Formula & System & Theory & Remark & Result \\
\hline
neutral K atom interacting with a neutral Y atom in vacuum & lowest state found, impact parameter b = 0, vs. E_cm & scalar-relativistic r²SCAN & not checked against measurements & distance of closest approach (at 1000 eV) 0.553 Å; distance of closest approach (at 3000 eV) 0.3793 Å \\
an isolated pair of neutral V and Ag atoms & lowest electronic state found, head-on collision, by centre-of-mass energy & scalar-relativistic LDA & not checked against measurements & distance of closest approach (at 1 eV) 1.836 Å; distance of closest approach (at 3 eV) 1.728 Å; distance of closest approach (at 10 eV) 1.532 Å; distance of closest approach (at 30 eV) 1.308 Å; distance of closest approach (at 100 eV) 1.043 Å; distance of closest approach (at 300 eV) 0.814 Å \\